1. antimony(III) telluride, sheet, two monolayers in the same orientation, tellurium above tellurium: r2SCAN electron affinity χ 4.06 eV
2. ordered Ru2ZnSn0.5Ge0.5 (P4/mmm), m/n superlattice, m = 2, n = 2: optB88-vdW formation energy 0.12 eV per atom
3. ordered Zr0.5Ti0.5TaW (Pmma), m/n superlattice, m = 1, n = 1: EAM (force field) V/N 18.9 Å3/atom
4. SSeTi, sheet, parallel-stacked bilayer, S on top of Se: rev-vdW-DF2 average DOS within approximately ±0.2 eV of the Fermi level 0.225 states/eV per atom, interlayer binding energy of the bilayer 0.256 J/m²
5. ordered Cd0.5Mg0.5Se0.25Te0.75 (Pmm2): PBE formation energy -0.72 eV per atom
6. InTe, sheet, two layers, turned 180°, Te over In: HSE06 ionisation energy 5.39 eV
7. ordered GaSe0.5S0.5, sheet, parallel-stacked bilayer, S on top of Ga: rSCAN (remark: doubtful) electron affinity χ 3.71 eV
8. molybdenum diselenide, sheet, 2L, θ = 180°, Se-over-hollow registry: PBE+D3(BJ) ionisation energy 5.06 eV
9. L21 Co2FeSi: PBE (remark: doubtful) average DOS within approximately ±0.4 eV of the Fermi level 0.724 states/eV per atom, spin polarisation in the vicinity of the Fermi level -46.23 %
10. tungsten disulphide, sheet, 2L, θ = 180°, S-over-hollow registry: r2SCAN+rVV10 ionisation energy 5.56 eV
11. Fe2Co2PdPtNi2 (Pmmm), 2 + 2 superlattice: PBEsol formation energy -0.07 eV per atom
12. Al2HfSb2V (F222): PBEsol density ρ 7.918 g/cc, avg. NN distance rNN 2.761 Å, lattice constant a 5.286 Å, b-axis length 9.018 Å, c-axis length 9.272 Å, Hf–neighbour distance averaged over the 10 closest atoms 2.917 Å
13. YLuO3 (P-3m1), 2 + 2 superlattice: MACE-MPA-0 (machine-learned potential) bulk modulus K 157 GPa
14. S2Se2SnZr (Cmm2), m/n superlattice, m = 2, n = 2: PBE average DOS within approximately ±0.4 eV of the Fermi level 0.204 states/eV per atom
15. cubic aluminium phosphide: GFN1-xTB (tight binding) calculated Vickers hardness (empirical relation) 5.718 GPa, polycrystalline longitudinal sound velocity 7.319 km s⁻¹, transverse elastic wave velocity in the polycrystal 4.114 km s⁻¹, elastic-constant Debye temperature TD 490.1 K; vs observed: Knoop hardness = 500 kgf/mm² (zincblende), Debye temperature = 687 K (300 K)
16. ordered Cd0.5Zn0.5O (P4/mmm): PW91 calculated bandgap 0.00 eV